a fit to the RPA's screening (on r2SCAN's bands) predicts that Sn<sub>3</sub>Mg<sub>2</sub>O<sub>8</sub> (space group P-1) has an inverse screening length of 1.42 Å⁻¹.
DFT-r2SCAN predicts that the (100) surface of Ruddlesden-Popper Sr2ZrO4 (space group I4/mmm) has a surface energy γ of 0.99 J m⁻².
r2SCAN+rVV10 gives GaCl<sub>2</sub>F (space group Immm) an elastic shear modulus of 25 GPa and a modulus of elasticity in tension of 60 GPa.
DFT-r2SCAN gives ZrY<sub>2</sub>Ba<sub>2</sub>Li<sub>3</sub>KO<sub>9</sub> (space group C222<sub>1</sub>) an elastic shear modulus of 51 GPa and a modulus of elasticity in tension of 129 GPa.
DFT-r2SCAN gives Bi<sub>2</sub>Co<sub>12</sub>Fe<sub>10</sub>Na (space group P4/mmm) a weighted surface energy γ̄ (Wulff shape) of 0.61 J m⁻², a Wulff area fraction of the main facet family of 80 %, a flatness of the Wulff construction of 7.49, an elongation of the Wulff polyhedron of 1, a sphericity of the Wulff shape of 0.51 and a ΔE<sub>f</sub> (5 nm particle) of -0.010 eV atom⁻¹.
DFT-PBEsol predicts that AlRhMg (space group I4mm) has a density ρ of 5.55 g/cc, an energy above the convex hull of competing phases of 136 meV/atom and a density of states at the Fermi energy of 0.70 per eV per atom.
DFT-r2SCAN gives the (10-12) surface of LaNiSb (space group P63/mmc) (no spin) an electron work function of 3.09 eV.
DFT-r2SCAN gives Y11Al2Ge8 (space group I4/mmm) a net spin moment of 0.00 μB per atom.